## N dangling bond (backed by two Si) with added H near the interface of SiO2 on Si3N4, 0.4 Å into the amorphous Si3N4 from interface 1
r2SCAN results
remark: one site in one model; a lower structure may be missing; not checked against measurements
binding energy of H relative to a free H atom (positive if bound), charge state 0 before and after binding: 4.93 eV
energy required to remove the H atom to a free atom, with the Fermi level at the VBM of amorphous Si3N4: 4.93 eV
binding energy of H relative to a free H atom (positive if bound), Fermi level at midgap of amorphous Si3N4: 3.41 eV
H binding energy with E_F at the conduction band edge of a-Si3N4 (free-atom reference, positive = bound): 1.63 eV

## amorphous InGaZnO4 quenched at 3 K/ps, Ga atom (bonded to 4 O; 3.48 Å from the defect) at an O vacancy (charge +2; the missing O was bonded to 3 In; nearest metals In at 1.9 Å, In at 2.3 Å, In at 2.3 Å, Ga at 3.0 Å and Ga at 3.5 Å)
LAK on r2SCAN geometries results
remark: such values missed their lab check; a learned potential made the glass
NQCC C_Q for Ga-71: 10.3 MHz

## gaseous Si(nPr)F3, name: trifluoro(propyl)silane
CCSD(T)//ωB97X-D3(BJ) results
remark: not checked against measurements; the ion is at best metastable
vertical detachment energy of the anion: 1.58 eV

## gaseous ReI3
r2SCAN-D4//PBE0-D3(BJ) results
energy of the broken-symmetry triplet relative to the quintet: 48.1 kJ/mol
energy of the broken-symmetry singlet relative to the quintet: 60.2 kJ/mol

## surface reaction NH3_ads → NH2_ads + H_ads on Mo(110) with 7.1 × 10¹⁴ cm⁻² of preadsorbed NH, 1.12 nm² cell
harmonic transition-state theory on rev-vdW-DF2 results
remark: this method missed its lab check on clean surfaces' barriers; the layer has a lower arrangement that the search missed; counts from the reactant's rearranged layer; the search may have missed a lower arrangement of the layer; any barrier to entering the layer is left out
log₁₀ of the reaction probability per gas-surface collision at 300 °C, without blocking by the layer: -1.6

## Hf(NEtMe)4 adsorbed on a free monolayer of h-BN, coverage 0.74 per nm², intact
HSE06-D3//r2SCAN+rVV10 results
remark: not checked against measurements
E_slab+ads − E_slab − E_ads,free: -0.81 eV

## Os (space group P63/mmc), free-standing 0.48 nm diameter [10-10] nanowire, 6 atoms per repeat
RPBE on rescaled r2SCAN geometries results
remark: this method missed its lab check on elements' work functions
work function Φ: 4.47 eV

## CH3CHCH2N(CH3)CH3* dissociation into CH3CHCH2* and N(CH3)2* on the Al-terminated θ-CuAl2(001) surface
RPBE//rev-vdW-DF2 results
reaction barrier measured from the adsorbed reactant: 1.00 eV

## wurtzite AlN with 33.3% Lu on the cation sublattice, (0001) film at 0% biaxial strain, one quasi-random Al32Lu16N48 cell
HSE06 on r2SCAN+rVV10 geometries results
remark: this method missed its lab check
calculated band gap (counting any defect levels): 4.29 eV

## As-doped Si3Ge (P-4m2, 2.08% of Si sites substituted, 7.5×10²⁰ cm⁻³), ordered alloy, periodic array of neutral dopants, site beside 2 Si and 2 Ge, at the undoped r2SCAN lattice, site symmetry mm2, no spin-orbit coupling
TASK on r2SCAN geometries results
remark: not checked against measurements; another form is close in energy, and other methods may prefer it
ΔE_V on doping (host-core aligned): -0.058 eV
remaining spectral weight at the top of the valence band: 99 %
As contribution to the valence band maximum: 1.6 %
ΔE_CBM (doped minus undoped, host cores aligned): -0.060 eV
Bloch spectral weight of the CB edge: 99 %
As character of the CBM: 2.0 %

## normal C-C bond near the interface between SiO2 and the polar faces of 4H-SiC (model 4), 1.1 Å into the 4H-SiC from interface 1, the Si face, (0001), of 4H-SiC against SiO2, total charge 0, reaction: C-C + HCl → C-Cl + H-C
RPBE results
remark: one path at one site in one model; the end is hardly a minimum; not checked against measurements
energy of the transition state relative to the final state: 0.00 eV
reaction energy (negative = exothermic): 4.36 eV

## Si22C22O33H66 supercell representing low-k OSG (SiCOH) with one terminal methyl per Si, one NH3 molecule, at one cell's lowest site, centred 1.94 Å from the nearest atom of the undisturbed glass, closest contact H to H 2.29 Å, at rest
r2SCAN+rVV10 results
remark: the glass is a bond-switching model
molecular Bader charge: 0.01 e
maximum intramolecular bond length d_max: 1.020 Å
largest single-atom displacement of the glass network: 0.65 Å
E_strain (glass): 0.07 eV

## aqueous conversion of [Ti(H2O)7]⁴⁺ (capped trigonal prismatic, singlet) to [Ti(H2O)8]⁴⁺ (square antiprismatic, singlet), balanced by liquid water
ωB97M-V/SMD//B3LYP-D4 with no outer waters results
remark: not checked against measurements
standard Gibbs free energy change at 25 °C: 6.8 kJ mol⁻¹

## α-Ti
optB88-vdW results
relative change in optimized cell volume vs. vdW-DF2-B86R (rev-vdW-DF2): 0.5 %

## excess fluorine atom in a-TaN, in one cell, at the most stable site, with nearby atoms Ta 2.11, Ta 2.12, Ta 2.49 Å away, without zero-point energy
r2SCAN results
remark: not checked against measurements; a learned potential made the glass
solution energy per atom at the energetically most favourable site, relative to F2(g): -4.12 eV

## TiO2 in the rutile structure, (100) film strained 25% of the way to the lattice of IrO2, space group P42nm, the ideal rutile cell's axes
PBEsol results
remark: not checked against measurements
a-axis lattice constant: 4.574 Å
cell parameter along the b axis: 4.563 Å
c-axis lattice constant: 2.993 Å
unit-cell volume per formula unit (V/Z): 31.24 Å³

## gas-phase dissociative ionization e⁻ + GaMe2(O2CH) → GaMe(O2CH)⁺ + CH3 + 2 e⁻
B2GP-PLYP-D3(BJ)//ωB97X-D3(BJ) results
remark: not checked against measurements
thermochemical threshold at 0 K: 9.95 eV

## o-phase Hf0.5Zr0.5O2(100) on an amorphous SiO2 layer, Zr atom (bonded to 6 O at 2.04 to 2.36 Å; 2.1 Å from the defect's centre; 6.3 Å into the orthorhombic Hf0.5Zr0.5O2 from the interface) at an O vacancy (charge 0; 5.7 Å into the orthorhombic Hf0.5Zr0.5O2 from the interface) in a stack
HSE06 ΔSCF results
remark: atoms' shifts narrowly missed their lab check; one small model of the interface; the alloy is an ordered stand-in
core-level Zr 3d binding-energy shift (relative to the mean line inside the orthorhombic Hf0.5Zr0.5O2 without the defect): -1.01 eV

## hafnium-doped wurtzite Al0.75Sc0.25N (6.25% of the cation sites) with 2.08% compensating cation vacancies, (0001) film at 0% biaxial strain, one quasi-random Al32Sc12Hf3N48 cell, single domain
r2SCAN results
remark: not checked against measurements
C11: 305 GPa
C12: 150 GPa
C13: 125 GPa
C33: 219 GPa
C44: 107 GPa

## tetragonal P42/nmc ZrO2 with Y substituting 6.25% of the cation sites and charge-compensating vacancies on 1.56% of the O sites, stress-free, one quasi-random Zr30Y2O63 cell
PBEsol results
mean optical dielectric constant: 5.51

## elementary step AlH2(CH3)* + * → AlH(CH3)* + H* on RuAl(100) with Al termination
harmonic transition-state theory on optB88-vdW//rev-vdW-DF2 results
remark: the same calculation in rev-vdW-DF2 missed its lab check on barriers; the saddle has no imaginary mode on a rigid slab
log10 k_f(200 °C) in s⁻¹: 1.7
log10 k_f(300 °C) in s⁻¹: 3.7
log10 k_f(400 °C) in s⁻¹: 5.1
log₁₀(k_−1/s⁻¹), reverse step, per site with θ = 1 for each reacting adsorbate, T = 300 °C: 10.0
log10 of the reactive uptake coefficient per gas-surface collision at T = 300 °C: 0.0

## Si substituting for Al at the Σ5 (210)[001] symmetric tilt grain boundary in L12 Al3Sc, one solute atom per 1.12 nm²
r2SCAN results
remark: not checked against measurements
Rice-Wang change in work of separation per solute atom, solute at its most stable site on either fracture surface (negative if embrittling): -0.28 eV
Δ(2γ_int), solute at its most stable site on either fracture surface: -0.04 J/m^2
ΔE_seg,surf vs substitutional site in bulk Al3Sc, most stable site on either fracture surface, negative if bound: -0.80 eV

## [AuCl(OH)]- (solvent: water), linear, singlet
B3LYP-D4/C-PCM with no outer waters results
Au-Cl distance: 2.313 Å
length of the Au–O(H) bond: 2.036 Å

## wurtzite BeO (space group P63mc), P on Be's site, charge +3, no free-carrier scattering, 1e20 defects/cm³, 300 K, relaxation-time approximation
r2SCAN + T-matrix and Boltzmann transport results
remark: this method missed its lab check on dopants that give free carriers; the defect's scattering is probably a little low
phonon frequency at 50% cumulative lattice thermal conductivity: 5.7 THz
phonon mean free path (MFP) at which cumulative κ reaches 50% of the total: 98 nm

## zinc-blende GaAs, Hf-on-Ga substitution
DD-RSH-CAM results
remark: this method missed its lab check on levels
emission FWHM at 300 K for hole capture in charge state 0: 0.19 eV

## free-standing (-101) slab of monoclinic (P21/c) ZrO2 with 5 cation layers, bare
one-shot HSE06 on r2SCAN+rVV10 orbitals and geometries results
remark: not checked against measurements
surface energy γ (mean of both faces): 1.35 J/m^2
excess energy over the monoclinic bulk crystal (space group P21/c): 597.7 meV per cation

## gaseous VO2, name: vanadium dioxide
PBE0-D3(BJ)//ωB97X-D3(BJ) results
remark: not checked against measurements
EA_ad: 1.99 eV

## amorphous In-Ga-Zn oxide (In:Ga:Zn = 2:1:1), Ga atom (bonded to 4 O; 2.96 Å from the defect) at interstitial H (charge -1; as a hydroxyl; nearest metals In at 2.5 Å, In at 2.7 Å, Zn at 2.7 Å, In at 2.8 Å and Ga at 3.0 Å)
HSE06 on r2SCAN geometries results
remark: such values missed their lab check; a learned potential made the glass; metals trap two of the electrons, and in HSE06 such forms are almost never as stable as charge +1; includes a lasting rearrangement of the glass
NQCC C_Q for Ga-71: -13.1 MHz

## CH3CCHCCH adsorbed on IrAl(110) exposing both Al and Ir atoms
rev-vdW-DF2 results
Bader net charge Q_ads: -1.07 e
adsorbate-induced work function change, one adsorbate per 1.02 nm²: -0.88 eV
maximum harmonic vibrational wavenumber of the adsorbate: 3007 cm⁻¹

## HfO2 (space group Pca21), Ta on Hf's site, net spin 0 μB at charge -3 and 1 μB at charge -4
HISS results
ΔQ (-3/-4): 7.87 amu^½ Å
max. atomic displacement, -3/-4: 0.43 Å

## diamond cubic Si, substitutional Zn impurity next to a substitutional Ge impurity, charge -1, spin 1/2, about Cs symmetry, nucleus: Si with 4 Si at 2.35 to 2.36 Å, 5.95 Å from the atom with the most spin, mean of 2 alike
HSE06 results
remark: sensitive to the k-mesh
Voronoi atomic spin population ρ: 0.028 electrons
local s-channel spin population (PAW-sphere projection): 0.002 electrons
site-projected net spin of p character (PAW sphere): 0.011 electrons
integrated d spin density inside the atomic PAW sphere: 0.001 electrons

## hafnium zirconium oxide (HfZrO4) (space group Pc, No. 7), Zr vacancy, net spin 1 μB at charge -3 and 0 μB at charge -4, in a metastable form at charge -4
HISS + one-dimensional multiphonon theory with HSE06 coupling results
remark: one charge is never the lowest (negative U); the host also self-traps holes; from an extrapolated curve; near or past the s-wave limit, so it only shows fast capture; depends on where the coupling is taken; such values missed their lab check badly, and real capture can be far faster
direct multiphonon hole capture cross-section at 300 K, charge state -4: 1.2e-14 cm²